DFT results

HSE06 gives orthorhombic Ba4Ag3AuAs2P2 in Imm2, no. 44 (remark: doubtful: it includes the strain energy of another functional's geometry) a ΔH_mix relative to Ba2Ag2AsP (P-6m2) and Ba2Au2AsP (P-6m2) of 1.185 meV per atom.